First-principles data

We ran PBEsol ΔSCF on r²SCAN+rVV10 geometries on a surface Ta atom (bonded to 10 Ta, and to 6 C of the adsorbate; 0.2 Å above the adsorbate-free surface's top heavy atom) beside intact adsorbed aniline on clean (110) surface of tantalum (θ = 0.81 nm⁻²) (remark: its lab check passed, but had no case like this) and found that its Ta 4f7/2 core-level binding energy relative to E_F (calibrated against one experimental peak) is 22.65 eV and its XPS chemical shift of Ta 4f7/2 from the substrate component is 1.08 eV.
We ran PBEsol ΔSCF on r²SCAN+rVV10 geometries on a surface Ta atom (bonded to 3 N, and to Si and Cl of the adsorbate; level with the adsorbate-free surface's top heavy atom) beside reacted SiMe3Cl (split into C2H6Si (on Ta), CH3 (on Ta) and Cl (on Ta)) on bare θ-TaN(0001), ending in Ta (coverage 1.12 per nm²) (remark: its lab check passed, but had no case like this; the surface is metastable, as it has a lower form; its calibration, in a metal, may not carry over; other products may be lower) and found that its Ta 4f7/2 core-level binding energy relative to E_F (calibrated against one experimental peak) is 22.64 eV.
We ran PBEsol ΔSCF on r²SCAN+rVV10 geometries on a surface Ta atom (bonded to 6 O; 3.8 Å below the adsorbate-free surface's top heavy atom) beside intact adsorbed pyridine on non-crystalline Ta2O5 carrying 4.7 OH per nm² of surface (θ = 0.79 nm⁻²) (remark: its lab check passed, but had no case like this; one small patch, and a learned potential made the glass; the surface is metastable, as it has a lower form; its calibration, in a metal, may not carry over; less sure for a transition metal in a compound) and found that its Ta 4f7/2 core-level binding energy (CLBE, from the surface's pre-adsorption vacuum level, aligned to one measured peak) is 30.45 eV.